According to PBEsol, BSbO4 (space group F-43m) (remark: doubtful) has a directionally averaged hole effective mass (harmonic mean) of 2.424 mₑ. According to HISS, In4Ga2AlAsSb6 (space group Cm) has a conduction-band effective mass of 0.06 mₑ. At the r²SCAN level, NaGeSb (space group P63mc) (+2% biaxial strain in the (0001) plane) shows a relative change in the (0001) interplanar spacing of -1.543 %. According to HSE06, InB4NSb4 (space group R3m) has a calculated energy gap of 0.00 eV. At the r²SCAN+D3(BJ)-ATM level, HfZr2S6 (space group C2/m) shows a mean electronic dielectric constant ε_∞ of 8.897 and a mean long-wavelength refractive index of 2.983. At the rSCAN level, K2AuI (space group Fm-3m) shows an E_form of -0.98 eV per atom. According to GFN1-xTB (tight binding), Ga2Al3P5 (space group Cm) has a volume of 21.8 Å^3/atom. According to SevenNet-0 (machine-learned potential), Y5Ag (space group P4/mmm) (remark: without LO-TO splitting) has a top zone-centre optical mode of 129 cm⁻¹.